Simulation summary

crystal; space group; case; theory; transition level ε(+4/+3) measured from the VBM [eV]; transition level ε(+4/+3) measured down from the CBM [eV]; transition level ε(+1/0) measured from the VBM [eV]; transition level ε(+1/0) measured down from the CBM [eV]
ordered Hg0.5Zn0.5S; No. 8; S_Zn, site 2a at 0.49 0 0.48; DD-RSH-CAM; 0.36; 1.55; 0.83; 1.08